Simulation summary

DFT (r2SCAN) run on MgAuGa (space group F-43m) finished: shear modulus = 21.9 GPa, Young's modulus = 60.2 GPa
DFT (r2SCAN) run on Tm2Ru3Ge5 (space group Ibam) finished: shear modulus = 75 GPa, Young's modulus = 194 GPa